Simulation summary

PBEsol gives wurtzite Zn0.67Mg0.33O with Sn on 4.17% of the cation sites and compensating vacancies on 4.17% of the cation sites (stress-free, one quasi-random Zn28Mg16Sn2O48 cell, single domain) (remark: not checked against measurements) an elastic constant C11 of 174 GPa, an elastic constant C12 of 104 GPa, an elastic constant C13 of 85 GPa, an elastic constant C33 of 89 GPa and an elastic constant C44 of 42 GPa.
PBEsol predicts that Ti-doped polar orthorhombic ZrO2 (Pca2₁) with Ti on 12.5% of cation sites ((111) film at 0% biaxial strain, one quasi-random Zr28Ti4O64 cell, single domain, axis 1 the long one and 3 along the polarization as counted from fluorite) (remark: not checked against measurements) has an elastic constant C11 of 261 GPa, an elastic constant C22 of 345 GPa, an elastic constant C33 of 337 GPa, an elastic constant C23 of 100 GPa, an elastic constant C13 of 56 GPa and an elastic constant C12 of 90 GPa.
PBEsol predicts that ZrO2 (polar orthorhombic, Pca2_1) co-doped with Y on 6.25% and Ti on 3.12% of cation sites, with charge-compensating vacancies on 1.56% of the O sublattice (stress-free, one quasi-random Zr29Y2TiO63 cell, single domain, axis 1 the long one and 3 along the polarization as counted from fluorite) (remark: not checked against measurements) has an elastic constant C11 of 342 GPa, an elastic constant C22 of 362 GPa, an elastic constant C33 of 363 GPa, an elastic constant C23 of 126 GPa, an elastic constant C13 of 112 GPa and an elastic constant C12 of 139 GPa.
LDA gives w-GaN ((0001) film at +1% biaxial strain, single domain) (remark: not checked against measurements) an elastic constant C11 of 349 GPa, an elastic constant C12 of 122 GPa, an elastic constant C13 of 96 GPa, an elastic constant C33 of 387 GPa and an elastic constant C44 of 98 GPa.